Formula, Symmetry, Method, Formation energy [eV atom⁻¹]
trigonal TiMg3LaKSb2TeO15, #147, DFT (r2SCAN), -2.40
hexagonal Nb2Sc3Si3, #193, DFT (r2SCAN), -0.78